Calculated properties

According to PBEsol on HSE06 geometries, Al on Zr's site next to interstitial H in HfZrO4 [Pc] (polar orthorhombic phase, Hf and Zr in alternate (001) planes, charge +1, spin 1/2, about C1 symmetry, nucleus: O with 1 H at 0.98 Å, 1 Al at 1.93 Å, 1 Hf at 2.37 Å and 1 Zr at 2.61 Å, 2.76 Å from the atom with the most spin) (remark: a lower, rearranged state exists) has an isotropic ¹⁷O hyperfine coupling a of -3.92 MHz, an axial ¹⁷O hyperfine coupling b (A∥ = a + 2b) of -4.55 MHz, a quadrupole coupling eQVzz/h of ¹⁷O of -4.45 MHz and a net spin on the atom (in its Voronoi cell) of 0.025 electrons.
At the PBEsol on HSE06 geometries level, a substitutional N impurity at the O site neighboring a substitutional Y impurity at the Ge site in quartz-type GeO2 (charge +1, spin 1/2, about C1 symmetry, nucleus: O with 1 Ge at 1.70 Å and 1 Y at 2.05 Å, 3.3 Å from the atom with the most spin) (remark: a lower, rearranged state exists) shows an isotropic ¹⁷O hyperfine coupling a of -0.72 MHz, an axial ¹⁷O hyperfine coupling b (A∥ = a + 2b) of -2.34 MHz, a quadrupole coupling eQVzz/h of ¹⁷O of -5.65 MHz and a net spin on the atom (in its Voronoi cell) of 0.015 electrons.
According to r2SCAN on HSE06 geometries, a substitutional Y impurity at the Ti site neighboring a substitutional Y impurity at the Ti site in anatase (TiO2) (charge -1, spin 1/2, about C1 symmetry, nucleus: O with 3 Ti at 1.93 to 1.97 Å, 2.76 Å from the atom with the most spin, mean of 2 alike) (remark: in a test radical the isotropic part was over 25% off the all-electron value) has an isotropic ¹⁷O hyperfine coupling a of -7.31 MHz and an axial ¹⁷O hyperfine coupling b (A∥ = a + 2b) of -4.90 MHz.
According to r2SCAN on HSE06 geometries, a substitutional Hf impurity at the Al site neighboring the O vacancy in theta-Al2O3 [C2/m, no. 12] (charge 0, spin 1/2, on the Al site with 6 O at a mean 1.93 Å and the O site with 3 Al at a mean 1.79 Å, about Cs symmetry, nucleus: O with 2 Al at 1.75 to 1.89 Å and 1 Hf at 2.07 Å, 2.07 Å from the atom with the most spin, mean of 2 alike) (remark: in a test radical the isotropic part was over 25% off the all-electron value) has an isotropic ¹⁷O hyperfine coupling a of -5.65 MHz and an axial ¹⁷O hyperfine coupling b (A∥ = a + 2b) of -4.89 MHz.
At the DD-PBE0 on HSE06 geometries level, Sn on Hf's site next to W on Hf's site in monoclinic HfO2 [P21/c] (charge 0, spin 1, about C1 symmetry, nucleus: O with 1 W at 2.02 Å and 2 Hf at 2.06 to 2.15 Å, 2.02 Å from the atom with the most spin) shows an isotropic ¹⁷O hyperfine coupling a of -0.97 MHz, an axial ¹⁷O hyperfine coupling b (A∥ = a + 2b) of -2.24 MHz, a quadrupole coupling eQVzz/h of ¹⁷O of -2.33 MHz and a net spin on the atom (in its Voronoi cell) of 0.057 electrons.
At the DD-PBE0 on HSE06 geometries level, a substitutional S impurity at the O site neighboring an interstitial Cu atom in low quartz (SiO2) (charge 0, spin 1/2, about C1 symmetry, nucleus: O with 2 Si at 1.62 to 1.63 Å, 4.48 Å from the atom with the most spin) (remark: this charge is never the stable one) shows an isotropic ¹⁷O hyperfine coupling a of -5.54 MHz, an axial ¹⁷O hyperfine coupling b (A∥ = a + 2b) of -2.08 MHz, a quadrupole coupling eQVzz/h of ¹⁷O of -5.08 MHz and a net spin on the atom (in its Voronoi cell) of 0.014 electrons.
According to DD-PBE0 on HSE06 geometries, a substitutional P impurity at the Si site neighboring a substitutional P impurity at the Si site in zircon-type HfSiO4 (charge +1, spin 1/2, about C1 symmetry, nucleus: O with 1 P at 1.68 Å and 2 Hf at 2.11 to 2.19 Å, 1.68 Å from the atom with the most spin) (remark: this charge is never the stable one) has an isotropic ¹⁷O hyperfine coupling a of -153 MHz, an axial ¹⁷O hyperfine coupling b (A∥ = a + 2b) of -27.8 MHz, a quadrupole coupling eQVzz/h of ¹⁷O of -4.26 MHz and a net spin on the atom (in its Voronoi cell) of 0.174 electrons.
At the r2SCAN on HSE06 geometries level, a substitutional Tc impurity at the Ti site in antiferrodistortive SrTiO3 (charge -1, spin 1, about C2h symmetry, nucleus: O with 1 Ti at 1.86 Å, 1 Tc at 2.02 Å and 4 Sr at 2.75 to 2.80 Å, 2.02 Å from the atom with the most spin, mean of 2 alike) (remark: some of the distortion may be the host's own; in a test radical the isotropic part was over 25% off the all-electron value) shows an isotropic ¹⁷O hyperfine coupling a of -2.35 MHz and an axial ¹⁷O hyperfine coupling b (A∥ = a + 2b) of 2.05 MHz.
At the r2SCAN on HSE06 geometries level, a substitutional Mn impurity at the Zr site in monoclinic ZrO2 [P21/c, no. 14] (charge +2, spin 1/2, about C1 symmetry, nucleus: O with 3 Zr at 2.16 to 2.23 Å, 2.96 Å from the atom with the most spin) (remark: the ground state is unsure; may be spin-contaminated; in a test radical the isotropic part was over 25% off the all-electron value) shows an isotropic ¹⁷O hyperfine coupling a of 88.5 MHz and an axial ¹⁷O hyperfine coupling b (A∥ = a + 2b) of 108 MHz.
According to PBEsol on HSE06 geometries, a substitutional N impurity at the O site neighboring a substitutional Zn impurity at the Ga site in monoclinic Ga2O3 (charge +2, spin 1, on the Ga site with 4 O at a mean 1.84 Å and the O site with 3 Ga at a mean 1.91 Å, about C1 symmetry, nucleus: O with 2 Ga at 1.81 to 1.89 Å and 1 Zn at 1.86 Å, 2.96 Å from the atom with the most spin) (remark: the ground state is unsure) has an isotropic ¹⁷O hyperfine coupling a of -5.37 MHz, an axial ¹⁷O hyperfine coupling b (A∥ = a + 2b) of -2.88 MHz, a quadrupole coupling eQVzz/h of ¹⁷O of 6.13 MHz and a net spin on the atom (in its Voronoi cell) of 0.033 electrons.
At the r2SCAN on HSE06 geometries level, a substitutional F impurity at the O site neighboring a substitutional Sc impurity at the Mg site in MgO [Fm-3m, no. 225] (charge 0, spin 1, about Cs symmetry, nucleus: O with 5 Mg at 2.02 to 2.14 Å and 1 Sc at 2.19 Å, 2.19 Å from the atom with the most spin, mean of 2 alike) (remark: the ground state is unsure; in a test radical the isotropic part was over 25% off the all-electron value) shows an isotropic ¹⁷O hyperfine coupling a of -25.1 MHz and an axial ¹⁷O hyperfine coupling b (A∥ = a + 2b) of -3.19 MHz.
At the PBEsol on HSE06 geometries level, a substitutional F impurity at the O site neighboring a substitutional Ge impurity at the La site in A-type La2O3 (charge -1, spin 1/2, on the O site with 4 La at a mean 2.39 Å, about C1 symmetry, nucleus: O with 5 La at 2.39 to 2.85 Å, 3.44 Å from the atom with the most spin) (remark: this charge is never the stable one) shows an isotropic ¹⁷O hyperfine coupling a of -7.20 MHz, an axial ¹⁷O hyperfine coupling b (A∥ = a + 2b) of -2.27 MHz, a quadrupole coupling eQVzz/h of ¹⁷O of 1.36 MHz and a net spin on the atom (in its Voronoi cell) of 0.023 electrons.